Simulation summary

Within HSE06 ΔSCF on r2SCAN geometries, the O atom (of those within 4 Å) whose 1s level changes most at interstitial H (charge -1) in amorphous In-Ga-Zn-O (In:Ga:Zn = 2:2:1) (remark: not checked against measurements; a learned potential made the glass; without the cell's charged background, about 0.2 eV higher per unit of positive charge; some sites aren't minima in HSE06; some sites include a lasting rearrangement of the glass; most sites probably have a lower form) is found to have an avg. ΔBE(O 1s) (3 sites bonded to 4 In, vs. mean O BE of the defect-free film) of -0.71 eV, an O 1s core-level binding energy shift relative to the O average in the defect-free film, averaged over the 3 sites bonded to 1 In and 2 Ga of -0.21 eV and an average O 1s binding energy shift of the 4 O atoms coordinated by 1 In, 1 Ga and 1 Zn, with respect to the O average in the defect-free film of -0.44 eV. CH3CH2CHC adsorbed on Si-terminated ZrSi2(021) (axes c < a < b) was studied in rev-vdW-DF2 (remark: this method missed its lab check), where its ΔE_form (ref. CH4(g) and H2(g)) equals 3.16 eV. HCl adsorbate on β-phase Si3N4(0001) with 6.0 F and 6.0 NH per nm² (associative (non-dissociative) adsorption at 0.67 nm⁻²) was studied in r2SCAN+rVV10, where its d_min(H···F) for Cl-H···F hydrogen bonds donated by the adsorbate equals 1.92 Å and its maximum change in Cl–H bond length upon adsorption equals 0.008 Å. Within optB88-vdW//rev-vdW-DF2, SiCl2F2 adsorbed on Si-terminated C49-TiSi2(021) (axes a < c < b) (remark: the same calculation in rev-vdW-DF2 missed its lab check) is found to have an Ead (negative = bound) of -0.39 eV and a formation energy (gas-phase reference states: HF, SiH4, HCl, H2) of -4.67 eV. NH2 adsorbed on Mo(110) precovered with 2.3 (Cp) per nm² (1.75 nm² cell) was studied in rev-vdW-DF2, where its shortest N–Mo bond length between adsorbate and surface equals 2.18 Å and its N–H bond length in the adsorbate equals 1.02 Å. Within r2SCAN + T-matrix and Boltzmann transport, lead substituting for silicon in 4H-silicon carbide in #186 (4H, hex. Si lattice site, uncharged, 1E+20 defects/cc) (remark: this method missed its lab check) is found to have a mean phonon-defect scattering rate at 2 THz (mass perturbation only) of 5.0 ns⁻¹, a mean phonon-defect scattering rate at 3 THz (mass perturbation only) of 72 ns⁻¹, a mean phonon-defect scattering rate at 4 THz (mass perturbation only) of 890 ns⁻¹, a mean phonon-defect scattering rate at 6 THz (mass perturbation only) of 130 ns⁻¹, a mean phonon-defect scattering rate at 8 THz (mass perturbation only) of 61 ns⁻¹ and a mean phonon-defect scattering rate at 12 THz (mass perturbation only) of 69 ns⁻¹. the gas-phase reaction NbCl4(NMe2) → NbCl4 + NMe2 was studied in a collision-limit estimate on ωB97M(2)//PBE0-D3(BJ) (remark: not checked against measurements), where its log10 k∞ (s⁻¹), upper bound, 200 °C equals -8.6, its log10 k∞ (s⁻¹), upper bound, 300 °C equals -3.8 and its log10 k∞ (s⁻¹), upper bound, 400 °C equals -0.4. an isolated pair of neutral Nb and Ag atoms (lowest electronic state found, spin-unrestricted) was studied in scalar-relativistic PBE0 (remark: unlike r2SCAN's), where its number of spin-up minus spin-down electrons with the atoms 0.5 Å apart equals 4. Within r2SCAN+rVV10 with PBEsol's Born charges and ε∞, a (101) superlattice of rutile TiO2 and SiO2 (2 and 1 cation planes in turn, stress-free, space group P21/c, the ideal rutile cell's axes, single domain at 0 K and fixed strain) (remark: this method missed its lab check; undoped rutile TiO2 comes out much too soft) is found to have a mean static relative permittivity of 40.9, an out-of-plane static dielectric constant of 39.6, a static εr (E ∥ a) of 36.2, a total (electronic + ionic) dielectric constant along b of 49.6 and a static relative permittivity along the c axis of 37.0. the reaction cyclo[CH(SiH)CHCHCHCH]* → (Cp)* + SiH* on Si-terminated TaSi2(10-12) was studied in RPBE//rev-vdW-DF2 (remark: not checked against measurements), where its energy change of the surface reaction, each species adsorbed on its own equals -0.02 eV. Within PBEsol ΔSCF on r2SCAN+rVV10 geometries, a Cl atom (in Cl2Si; bonded to Si, and to Ir of the surface) of reacted SiHCl3 (split into Cl2Si (on Ir), H (on Ir) and Cl (on Ir)) on bare Ir(111) (coverage 0.98 per nm²) (remark: its lab check passed, but had no case like this; other products may be lower) is found to have an EB(Cl 2p3/2) (EF = 0, calibrated to one experimental line) of 198.89 eV. Within RPBE on rescaled r2SCAN geometries, C migration by the interstitial mechanism in W in Im-3m (remark: the same calculation in r2SCAN missed its lab check on diffusivities) is found to have a migration barrier for 3D diffusion without ZPE correction of 1.47 eV and an energy barrier to diffusion in 3D with zero-point vibrational energy from r2SCAN of 1.43 eV. Zr2Ir in I4/mcm (r2SCAN structure) was studied in LAK + Boltzmann transport with a constant relaxation time (remark: the same calculation in r2SCAN missed its lab check on Hall coefficients for a constant mean free path; the lattice has imaginary phonons at 295 K in one or more functionals; the mean Hall coefficient's sign depends on the scattering that is assumed), where its low-field Hall coefficient R0 for H ∥ a at T = 295 K equals 3.42 ×10⁻¹⁰ m³/C, its ordinary Hall coefficient R0 in the low-field limit (T = 295 K, H ∥ c, negative for electrons) equals -4.42 ×10⁻¹⁰ m³/C and its orientationally averaged weak-field ordinary Hall coefficient at 295 K equals 0.807 ×10⁻¹⁰ m³/C. the step in which adsorbed MoF6 and adsorbed SiCl3 react to give adsorbed MoF5 and adsorbed SiCl3F on Si-terminated tetragonal MoSi2(112) was studied in RPBE//rev-vdW-DF2 (remark: this method puts whole depositions too far uphill), where its energy change of the surface reaction, each species adsorbed on its own equals 0.28 eV. an O vacancy in amorphous InGaZnO4 of low density (4.75 g/cm³) (168-atom sample no. 2) was studied in DD-PBE0 + transition-state theory with r2SCAN prefactors (remark: a learned potential made the glass; not checked against measurements; the highest saddle's energy is only estimated), where its log10 of the effective defect diffusivity in cm²/s at 100 °C, Fermi level at the conduction band minimum, including trapping at charge 0 equals -47.3, its log10 of the effective defect diffusivity in cm²/s at 200 °C, Fermi level at the conduction band minimum, including trapping at charge 0 equals -37.2, its log10 of the effective defect diffusivity in cm²/s at 300 °C, Fermi level at the conduction band minimum, including trapping at charge 0 equals -30.6 and its log10 of the effective defect diffusivity in cm²/s at 400 °C, Fermi level at the conduction band minimum, including trapping at charge 0 equals -26.0. Within CCSD(T)//ωB97X-D3(BJ), the gas-phase reaction e + CoFCl → CoF + Cl⁺ + 2e (remark: not checked against measurements; a ground state's spin is unsure) is found to have a thermochemical threshold Eth(0 K) of 17.35 eV.